Calculated properties

Formula; Symmetry; Case; Theory; Remark; Result
α-quartz SiO₂; -; complex of hafnium on the silicon site and a fluorine interstitial defect, N↑ − N↓ equivalent to 0 μB at q = +1 and 1 μB at q = 0, higher-lying local minimum at q = 0; HISS; "it has rearranged away from the named sites; the same atoms are lower as another defect; a lower electronic state was found; one vibration describes it poorly; such values missed their lab check"; "S (q = +1, from the q = 0 geometry) 110; accepting-mode phonon energy ħΩ for charge state +1, along the +1/0 configuration coordinate 25 meV; S (q = 0, from the q = +1 geometry) 250; accepting-mode phonon energy ħΩ for charge state 0, along the +1/0 configuration coordinate 27 meV"
A-La₂O₃; -; germanium on the lanthanum site, N↑ − N↓ equivalent to 1 μB at q = 0 and 0 μB at q = -1, higher-lying local minimum at q = -1; hybrid DFT (HSE06); "one charge is never the lowest (negative U); one vibration describes it poorly; such values missed their lab check"; "S (q = 0, from the q = -1 geometry) 45; accepting-mode phonon energy ħΩ for charge state 0, along the 0/-1 configuration coordinate 35 meV; S (q = -1, from the q = 0 geometry) 71; accepting-mode phonon energy ħΩ for charge state -1, along the 0/-1 configuration coordinate 22 meV; free-to-bound emission linewidth at 0 K (electron capture in charge state 0) 0.49 eV"
zinc-blende CdTe; F-43m; interstitial Te, net spin 0 μB at charge +2 and 1 μB at charge +1; HISS; "the same atoms are lower as another defect; one vibration describes it poorly; from an extrapolated curve; such values missed their lab check"; S (q = +2, from the q = +1 geometry) 74
GaAs; -; carbon interstitial defect, spin state with total moment 2 μB for defect charge 0 and 1 μB for defect charge -1; HISS; "the spin is unsure; one vibration describes it poorly; such values missed their lab check"; "S (q = 0, from the q = -1 geometry) 46; accepting-mode phonon energy ħΩ for charge state 0, along the 0/-1 configuration coordinate 9 meV; S (q = -1, from the q = 0 geometry) 30; accepting-mode phonon energy ħΩ for charge state -1, along the 0/-1 configuration coordinate 16 meV; PL FWHM (0 K, hole capture, initial charge -1) 0.15 eV"